DFT results

At the PET-OMAD-S (machine-learned potential) level, Na5AuO2S (P4/mmm) ((001) biaxial strain, ε = -0.8%) shows a strain energy of 0.571 meV/atom and a half-trace of the in-plane stress tensor (compression negative) of -0.599 GPa. According to PBE, Ca3Cu2O4Cl2 (I4/mmm) (+1% biaxial strain in the (001) plane, other dimensions held) has a strain energy of 2.298 meV/atom and a half-trace of the in-plane stress tensor (compression negative) of 2.680 GPa. According to GFN1-xTB (tight binding), SnGe4 (I-4m2) (+2.25% shear strain between [100] and [001]) has a strain energy of 1.381 meV/atom and a tangential stress of 0.727 GPa. According to MACE-MPA-0 (machine-learned potential), ordered NiGe0.25Si0.75 (R3) (+1% (0001) biaxial strain, out-of-plane dimension fixed) has a strain energy of 2.737 meV/atom and a half-trace of the in-plane stress tensor (compression negative) of 3.642 GPa.